Simulation summary

1. Hg₃Ni₃B₄O₁₂ [R3]: r²SCAN largest on-site spin moment 1.700 μ_B